{"formula": "adsorbate-free W(110)", "case": "surface W atom (bonded to 10 W, and to C and O of the adsorbate; 0.1 Å above the adsorbate-free surface's top heavy atom; one of 6 alike) beside the adsorbed product of the step CCTBA → CO* + C11H10Co2O5* (CCTBA dissociates at its Co-C bond), coverage 0.88 per nm²", "xc": "r2SCAN+rVV10", "remark": "the product may have lower forms", "minimum W–W bond length [Å]": 2.69, "longest W–W bond length [Å]": 3.18, "interatomic distance of the W-C bond (substrate to adsorbate) [Å]": 2.21, "interatomic distance of the W-O bond (substrate to adsorbate) [Å]": 2.24}